| Crystal | Space group | Case | Functional | Remark | Substitutional energy [eV] |
|---|---|---|---|---|---|
| A15 Mo3Os | Pm-3n | Au substituting for Os, 1 in 8 | GGA-PBE | doubtful: it includes the strain energy of another functional's geometry | 0.6 |
| löllingite-type ruthenium diarsenide | - | Co_{Ru} defect, 1 in every 8 substituted | PET-OMat-S+D3(BJ) (machine-learned potential) | - | 0.3 |
| SiC | R3m | Ga substituting for Si, under -1% of biaxial strain in the (111) plane, 1 in 16 | PBEsol+D3(BJ) | doubtful: it includes the strain energy of another functional's geometry | 2.7 |
| ordered Cd0.5Zn0.5O | P3m1, trigonal | Ag_{Cd} defect, 1 in every 9 substituted | PET-OMat-S (machine-learned potential) | - | 2.6 |
| Si4CGe3 | Amm2, orthorhombic | P_{C} defect, 1 in every 4 substituted | GGA-PBEsol | - | -2.6 |
| Pd2Ni2SiGe3 | Pm, monoclinic | As_{Si} defect, 1 in every 4 substituted | MACE-MPA-0 (machine-learned potential) | - | 0.4 |
| MgRh2O4 | I41/amd, tetragonal | Ru_{Rh} defect, 1 in every 8 substituted | r²SCAN | - | 0.3 |
| In2Al3Sb2As3 | Cm, monoclinic | Te_{Sb} defect (next to 1 Al and 3 In), 1 in every 6 substituted | LDA | doubtful: it includes the strain energy of another functional's geometry | 0.1 |